First-principles data

formula	space group	system	functional	remark	result
amorphous SiO2 between Mo(110) electrodes with 1.8 more O per nm²	-	Si atom (bonded to 4 O at 1.57 to 1.67 Å; 3.0 Å from the defect's centre; 4.5 Å into the amorphous SiO2 from the electrode's outer plane) at Mg on Si's site (3.2 Å into the amorphous SiO2 from the electrode's outer plane) in a stack	DFT (r2SCAN)	one small model of the interface; the stack has a lower, rebuilt form; includes a wider rearrangement of the stack	Bader charge of Si (ground state) 3.35 e; gain of electrons on the atom with a core hole (in the bands within about 1 eV of the Fermi level) 0.00
gas-phase dissociative electron attachment e⁻ + PdCpH → PdH⁻ + Cp	-	-	CCSD(T)//ωB97X-D3(BJ)	not checked against measurements	thermochemical threshold energy at 0 K 0.91 eV
(01-12) surface of InF3	-	ligand transfer F* + AlCl3 → Cl* + AlFCl2, which hands Cl to a top In atom (originally bonded to 6 F), 1.17 nm² cell	r²SCAN+rVV10	-	length of the new Cl-In bond in the product 2.56 Å
Hf(NH3)Br2* → HfBr2* + NH3* on Hf/N-terminated HfN(100)	-	-	RPBE//rev-vdW-DF2	-	activation barrier from the adsorbed reactant 0.80 eV
diffusion of the pair of substitutional Cu and a vacancy on Al sites along the Σ5 (310)[001] symmetric tilt grain boundary in CsCl-type RhAl	-	-	DFT-PBEsol	not checked against measurements	segregation energy from the same defect in bulk RhAl (negative if bound) -0.37 eV
(Zn, W) co-doped TiO2 in the α-PbO2 structure (1 Zn and 1 W on Ti sites per 16 f.u.)	-	lowest arrangement found, stress-free, space group P1	r²SCAN+rVV10	not checked against measurements; the α-PbO2-type cell's phonons weren't tested	shortest lattice constant 4.547 Å; middle lattice constant 4.904 Å; longest lattice constant 5.525 Å; volume per formula unit 30.80 Å³; largest displacement from an ideal site 0.13 Å
α-Al2O3	-	Mg_Al–C_Al center, charge +2, spin 1, about C1 symmetry, nucleus: Al with 6 O at 1.79 to 2.01 Å, 3.3 Å from the atom with the most spin	hybrid DFT (HSE06)	-	quadrupole coupling eQVzz/h of ²⁷Al -4.52 MHz; field-gradient asymmetry η 0.49; net spin on the atom (in its Voronoi cell) -0.009 electrons; net s spin on the atom (in its PAW sphere) -0.003 electrons; net p spin on the atom (in its PAW sphere) -0.005 electrons; net d spin on the atom (in its PAW sphere) -0.001 electrons
H/Ru(0001) (1 ML, fcc hollow)	-	O atom (bonded to C and Si; one of 3 alike) of intact adsorbed (3-aminopropyl)triethoxysilane, coverage 0.63 per nm²	r²SCAN ΔSCF on r²SCAN+rVV10 geometries	not checked against measurements; at best metastable, as a reacted form is lower; the hole is probably overscreened in this small cell	core-level O 1s binding-energy shift (relative to O bonded to C and Si in gaseous APTES, after adding the adsorbate-free surface's work function) 0.34 eV; final-state (screening) part of the O 1s shift (relative to O bonded to C and Si in gaseous APTES, after adding the adsorbate-free surface's work function) -0.74 eV
InP	F-43m	S on P's site at the P core of the Lomer edge dislocation, Burgers vector 1/2⟨110⟩, line along ⟨110⟩, glide plane (001), core structure: 5/7 ring, one defect per 16.7 Å of line	DFT (r2SCAN)	the crystal between the cell's cores is strongly sheared	distance from S to its nearest atom (in the bulk, charge +1) 2.65 Å; Löwdin charge of S (in the bulk, charge +1) -0.28 e
amorphous Ta3N5	-	reaction Ta-N + H2 → Ta-H + H-N of one molecule with one Ta-N bond, lowest found in a search over such bonds	PBE0-D3(BJ) on r²SCAN+rVV10 geometries	the same calculation in r2SCAN+rVV10 missed its lab check on reaction energies; a learned potential made the glass; the search is unsure in glasses with a metal; the attacked bond doesn't fully break	reaction energy (from the free gas and the empty glass, negative if favourable) -0.61 eV
an NbOI2-type monolayer of HfOBr2	-	relaxed from a polar start	DFT (LDA)	not checked against measurements; it has no polar well	lattice constant along the metal-oxygen chain axis 3.917 Å; lattice constant along the halogen-bridged axis 7.548 Å; thickness between its outer atomic planes 3.74 Å; metal dimerization (long minus short metal-metal distance across the halogen bridges) 0.000 Å
H2O2* dissociation to OOH* and H* on the Ir(111) surface at a Cp precoverage of 1.9 nm⁻²	-	1.61 nm² cell	harmonic transition-state theory on optB88-vdW//rev-vdW-DF2	the same calculation in rev-vdW-DF2 missed its lab check on clean surfaces' barriers; an adsorbed state may be short-lived; the layer has a lower arrangement that the search missed	log10 of the backward rate constant in s⁻¹ (300 °C, per site at unit coverages) 6.6
AlHI2 adsorbed on Al/Cu-terminated θ-CuAl2(101)	-	-	rev-vdW-DF2	-	shortest bond from adsorbate Al to surface Cu 2.36 Å; shortest bond from adsorbate I to surface Al 2.68 Å; Al-H bond length within the adsorbate 1.59 Å; longest Al-I bond length within the adsorbate 2.92 Å
wurtzite ZnO	P63mc	Al on Zn's site next to Cu on Zn's site, in its lowest form at each charge	DFT (r2SCAN)	not checked against measurements	lowest principal value of the elastic dipole (positive if it expands the crystal) (charge +1, Fermi level at the valence band top) -3.2 eV; middle principal value of the elastic dipole (positive if it expands the crystal) (charge +1, Fermi level at the valence band top) -1.3 eV; highest principal value of the elastic dipole (positive if it expands the crystal) (charge +1, Fermi level at the valence band top) -0.6 eV
heterobilayer of parallel GaSe-type AlS stacked on PtS2 in the AbC BccB configuration	-	sites lettered from the bottom, anions in capitals, strained to a common lattice	DFT (LDA)	not checked against measurements	valence band maximum relative to the vacuum above -6.046 eV; conduction band minimum relative to the vacuum above -4.584 eV
HCHO* → HCO* + H* on EtCp-precovered Rh(111) (1.9 EtCp/nm²)	-	1.57 nm² cell	harmonic transition-state theory on rev-vdW-DF2	this method missed its lab check on clean surfaces' barriers; any barrier to entering the layer is left out	log10 of the reaction probability per collision from the gas (300 °C, if the layer doesn't block it) 0.0